First-principles data

hexagonal NaLa₃GeS₇ (P6₃) by HSE06 hybrid DFT -> calculated minimum direct energy gap 3.17 eV, bandgap calculated with spin–orbit coupling (SOC) 2.92 eV
monoclinic Ti₄Ta₂Si₃C₃ (C2/c) by r2SCAN meta-GGA -> formation energy -0.8 eV atom⁻¹
C13H10Cl2N2PdS (P-1) by r²SCAN+rVV10 -> 2p orbital population per C atom (occupied states) 2.8, VBM-referenced center of mass of the occupied C 2p partial DOS -4.93 eV, 3p orbital population per S atom (occupied states) 3.9, VBM-referenced center of mass of the occupied S 3p partial DOS -3.64 eV, 3p orbital population per Cl atom (occupied states) 5.3, VBM-referenced center of mass of the occupied Cl 3p partial DOS -2.47 eV
tetragonal Ba(OH)Br·2H₂O (P4/nmm) by GW (G0W0 from r²SCAN) -> calculated minimum direct energy gap 8.01 eV, quasi-particle pole strength at the valence band top 0.80, renormalisation factor Z at the conduction-band minimum 0.86, bandgap calculated with spin–orbit coupling (SOC) 7.91 eV, calculated direct gap Eg,dir with spin-orbit coupling included 7.95 eV
NiPtZn6 (Fmmm) by r2SCAN meta-GGA -> mean Bader effective charge QB of Ni -0.15 e, mean Bader effective charge QB of Pt -1.04 e, mean Bader effective charge QB of Zn 0.20 e
tetragonal TaMo₄Si₃ (I4/mcm) by r2SCAN meta-GGA -> real part of the dielectric function at 633 nm 0.68, Im(ε) at 633 nm 23
tetragonal MgIrPd₂B (P4/mmm) by r2SCAN meta-GGA -> N(EF) with SOC 0.10 per eV per atom
monoclinic Lu₂Hf₂O₇ (C2/m) by r2SCAN meta-GGA -> mh* (36° from a) 1.1 m_e, hole effective mass at 36 degrees from the direction perpendicular to the ab plane 3.3 m_e, hole eff. mass (b direction) 5.4 m_e